Calculations on InAlPSb (Pmm2) with HSE06 hybrid DFT yield a calculated band-gap energy of 0.94 eV.